{"formula": "tetragonal TiCu5In2", "sg": "P4/mmm, No. 123", "case": "neutral copper-on-indium antisite (14-fold site), 32-atom simulation cell, with respect to the elemental phases", "xc": "PET-MAD-S 1.6 (machine-learned potential)", "ΔE_f [eV]": 0.4}
{"formula": "tetragonal V2Ir3Zn", "sg": "P4/mmm, No. 123", "case": "neutral vanadium vacancy defect, 24-atom simulation cell, with respect to the elemental phases", "xc": "DFT-HSE06", "remark": "doubtful: it includes the strain energy of another functional's geometry", "ΔE_f [eV]": 2.3}
{"formula": "tetragonal Co2CuAl2", "sg": "I4/mmm, No. 139", "case": "neutral copper vacancy defect, 25-atom simulation cell, with respect to the elemental phases", "xc": "TM", "remark": "doubtful: it includes the strain energy of another functional's geometry", "ΔE_f [eV]": 0.7}
{"formula": "monoclinic Hg7Se3Te4", "sg": "Cm, No. 8", "case": "neutral selenium vacancy defect (site 1 of 3), 42-atom simulation cell, with respect to the elemental phases", "xc": "DFT-r2SCAN", "ΔE_f [eV]": 1.3}